Calculated properties

According to HSE06, Zn2ScPd3 (P4/mmm) (remark: doubtful: it includes the strain energy of another functional's geometry) has an energy of formation of -0.83 eV/atom.